Computed values

Compound	Space group	Case	Theory	Remark	Result
W2Ni3Si	P63/mmc	Nb substituting for W, 8.33% Nb	DFT-PBE	-	DOS near EF (about ±0.4 eV) 0.976 states/eV per atom
OsSe₂	Pa3̄, No. 205	neutral vacancy on the Os sublattice, cell size N_atoms = 24	DFT-PBEsol	doubtful	DOS near EF (about ±0.4 eV) 0.351 states/eV per atom
SnRh₂	Pnma, No. 62	-	DFT-PBEsol	-	DOS near EF (about ±0.4 eV) 0.740 states/eV per atom
MoTiS₃Se	P3m1, No. 156	As on the S site (site 3 of 3), 1/12 substitution	PBE+D3(BJ)	-	DOS near EF (about ±0.4 eV) 0.360 states/eV per atom
Al₂Tl₂P₂SbAs	Pm, No. 6	-	DFT-PBEsol	-	DOS near EF (about ±0.4 eV) 0.146 states/eV per atom; mixing enthalpy with respect to P3m1 TlAlPAs and P3m1 TlAlPSb 7.035 meV/atom
δ-FeSe	-	-	DFT-PBE	-	DOS near EF (about ±0.4 eV) 1.117 states/eV per atom; near-EF spin polarization -43.69 %; max. atomic spin moment ms 2.272 μB
InBNSb	P3m1, No. 156	Be on the B site, 1/9 substitution	DFT-PBEsol	-	DOS near EF (about ±0.4 eV) 0.143 states/eV per atom
PbTi₃	P6₃/mmc, No. 194	Mg on the Pb site, biaxial ε∥ = +1.2% on (0001), 16.7% Mg	DFT-PBEsol	-	DOS near EF (about ±0.4 eV) 1.270 states/eV per atom
Al₂CuIr	Cmme, No. 67	neutral vacancy on the Al sublattice (12-fold site), cell size N_atoms = 32	r²SCAN+SOC	-	DOS near EF (about ±0.4 eV) 0.209 states/eV per atom
Pd₂BaP₂	P4/mmm, No. 123	-	rSCAN	-	DOS near EF (about ±0.4 eV) 0.290 states/eV per atom
W	-	-	SCAN	-	DOS near EF (about ±0.4 eV) 0.416 states/eV per atom
PtIr₆	Immm, No. 71	Co on the Pt site, doped with 25% cobalt	DFT-r2SCAN	-	DOS near EF (about ±0.4 eV) 0.932 states/eV per atom; near-EF spin polarization -0.33 %; max. atomic spin moment ms 2.042 μB
Au3CuIn2	P4mm	Ag substituting for Au (next to 1 Au, 4 Cu and 5 In), 1 in 12	DFT-r2SCAN	-	DOS near EF (about ±0.4 eV) 0.293 states/eV per atom
Ti₂HfC₃	Immm, No. 71	-	WC	-	DOS near EF (about ±0.4 eV) 0.162 states/eV per atom
WSn3S8	R-3m	In substituting for Sn, 8.33% In	DFT (LDA)	-	DOS near EF (about ±0.4 eV) 0.351 states/eV per atom
Si₂CGe	R3m, No. 160	B on the C site, 1/7 substitution	DFT (LDA)	-	DOS near EF (about ±0.4 eV) 0.166 states/eV per atom
PdIr₂	I4/mmm, No. 139	-0.8% biaxial strain in the (001) plane	rev-vdW-DF2	doubtful: the average over energy may be far from the value at the Fermi level itself, and can even change the other way	DOS near EF (about ±0.4 eV) 1.159 states/eV per atom
Al₁₂MoWTi₂	I4/mmm, No. 139	neutral vacancy on the Ti sublattice, cell size N_atoms = 32	revTPSS	-	DOS near EF (about ±0.4 eV) 0.384 states/eV per atom
Ni2GeSi	P21/m	neutral Ni vacancy (site 1 of 2), 32-atom cell	DFT-r2SCAN	-	DOS near EF (about ±0.4 eV) 0.304 states/eV per atom
ZnSiSb₂	R3m, No. 160	-	PBE+D3(BJ)	-	DOS near EF (about ±0.4 eV) 0.231 states/eV per atom
Hf₂MgCaP₄	P4/mmm, No. 123	Au on the Mg site, 1/8 substitution	rev-vdW-DF2	-	DOS near EF (about ±0.4 eV) 0.246 states/eV per atom
GaSnTe2	P4/mmm	neutral Ga vacancy, 32-atom cell	DFT-r2SCAN	-	DOS near EF (about ±0.4 eV) 0.433 states/eV per atom
CdSn5O6	Pmm2	-	DFT (LDA)	doubtful	DOS near EF (about ±0.4 eV) 0.131 states/eV per atom
Al₂Ru₄NbTi	R3̄m, No. 166	neutral Nb-on-Ti antisite defect, cell size N_atoms = 32	DFT-PBEsol	doubtful	DOS near EF (about ±0.4 eV) 0.373 states/eV per atom